First-principles data

TaNb2WRu2 in P4mm, no. 99, Ta-site Bi, 1 in 4 | PET-OMAD-S (machine-learned potential) | substitution energy 2.86 eV